Calculations on the reaction Sc(N(CH3)2)* → Sc* + N(CH3)2* on Al/Sc-terminated Al3Sc(111) with RPBE//rev-vdW-DF2 (remark: this method puts whole depositions too far uphill) yield a reaction energy at infinite separation of the adsorbed species of 0.93 eV. With RPBE//r2SCAN+rVV10, we obtain for the reaction H* + H* → H2(g) (recombinative desorption) at an adatom and the nearest rest atom (N-H and Ga-H) on GaN(0001)-2×2, N adatom structure, H-covered (1.05 nm² simulation cell) (remark: not checked against measurements) an E_rxn to fully separated products of 2.55 eV, a reaction energy ΔE before by-product desorption, products adsorbed of 2.57 eV and a product desorption energy of -0.02 eV.